Computed values

## gaseous AlMeBr⁻, singlet, anion of: bromo(methyl)aluminium
ωB97X-D3(BJ) results
Hirshfeld atomic charge of Al: -0.16 e
Hirshfeld (stockholder) charge of the coordinated methyl group: -0.39 e
Hirshfeld atomic charge of Br: -0.45 e

## PF3 adsorbed on Rh(111) already carrying 2.0 CN adsorbates per square nanometre, 1.01 nm² cell
rev-vdW-DF2 results
Bader charge on the adsorbate (net): 0.11 e
change in work function due to adsorption: -0.01 eV
upper end of the adsorbate's harmonic vibrational spectrum: 834 cm^-1

## product-side complex on the gas-phase ligand-exchange pathway from MoOF4 + Al(CH3)3 to MoO(CH3)F3 + Al(CH3)2F, singlet
ωB97M-V//ωB97X-D3(BJ) (ωB97X-V for some structures) results
remark: not checked against measurements
ΔH_298 with respect to the isolated reactants: -192.4 kJ/mol

## Ru(0001)-(2×2) with 0.25 ML of O in hcp sites, C atom (bonded to 3 H and N; one of 3 alike) of intact adsorbed NMe3, coverage 0.99 per nm²
RPBE ΔSCF on r2SCAN+rVV10 geometries results
remark: not checked against measurements
core-level C 1s binding-energy shift (relative to C bonded to 3 H and N in gaseous NMe3, after adding the adsorbate-free surface's work function): -0.86 eV